Computed values

Calculations on Nb4SiC2S (P-6m2) with r²SCAN yield a colour CIELAB (L*) of 79, a colour CIELAB (a*) of 3, a colour CIELAB (b*) of 5 and a colour CIELAB (C*) of 6. With r²SCAN, we obtain for Mg3Pt2Sn (Pmc2_1) a colour CIELAB (L*) of 87, a colour CIELAB (a*) of 0.00, a colour CIELAB (b*) of 8 and a colour CIELAB (C*) of 8.